crystal, symmetry, functional, modulus of rigidity (G) [GPa], Young modulus [GPa]
TiW4Si3, No. 140, r2SCAN, 116, 302
LiAlTi2O6, No. 146, r2SCAN, 100, 253